Compound & Space group & Case & Functional & Remark & Result \\
\hline
BaLi$_2$Nb$_4$O$_8$ & P2$_1$/m & - & DFT-HSE06 & - & computed band gap 1.60 eV \\
TiNbCN & R3m & - & DFT-r2SCAN & - & density 6.64 g/cm³; energy above competing phases 75 meV/atom; cohesive energy 7.10 eV/atom; states at Fermi level 0.33 per eV per atom \\
Pb$_3$Sn & P6$_3$/mmc & - & isotropic Eliashberg theory in PBEsol & - & superconducting temperature by isotropic Eliashberg theory 5.5 K \\
MgNa$_2$Te$_2$ & Ibam & - & r²SCAN+rVV10 & - & formation energy -1.07 eV per atom \\
F$_5$PdTl & P2$_1$2$_1$2$_1$ & - & DFT-r2SCAN & - & volume 15.5 Å³ per atom \\
AuPSi & P6$_3$mc & - & DFT-r2SCAN & - & shear modulus 42 GPa; Young's modulus 109 GPa \\
AlLiN$_4$W$_2$ & P-3m1 & - & DFT-r2SCAN & - & density 10.25 g/cm³; energy above competing phases 126 meV/atom; cohesive energy 5.95 eV/atom \\
Be$_3$MgTe$_4$ & Pmc2$_1$ & - & r²SCAN+rVV10 & - & magnetic moment 0.00 μB per atom \\
rock-salt ScSe & Fm-3m & - & phonons alone in r²SCAN, at 300 K & - & mean free path of electrons at 300 K in r2SCAN 1.7 nm \\
HgSe$_2$(210) surface & Pa-3 & - & r²SCAN+rVV10 & - & surface energy 0.29 J/m² \\
FLaN$_2$Si & C222$_1$ & - & r²SCANh & without LO-TO splitting & highest zone-center phonon 908 cm⁻¹ \\
Ca$_3$O$_5$VYb & Cm & temperature: 300 & Boltzmann equation in r²SCAN+U & without scattering by spins & mean lattice thermal conductivity at 300 K by the Boltzmann equation in r2SCAN+U 9.84 W/(m K); lattice thermal conductivity in its worst direction at 300 K by the Boltzmann equation in r2SCAN+U 9.31 W/(m K); ratio of the best direction's lattice thermal conductivity to the worst's at 300 K by the Boltzmann equation in r2SCAN+U 1.10 \\
Sr2OsMoO6 & P21/c & - & r²SCAN+U & - & density 7.29 g/cm³; energy above competing phases 64 meV/atom \\
MgNb$_2$O$_4$ & Pnnm & - & r²SCAN+rVV10 & - & bulk modulus 182 GPa \\
Be2TeSe & I-42d & - & r²SCAN+rVV10 & - & formation energy -0.68 eV per atom \\
As$_2$Nb$_3$Te$_2$ & P-3m1 & scheme: MBD-FI, parts: layers & HSE06+TS & - & exfoliation energy in HSE06+TS 38.9 meV/Å² \\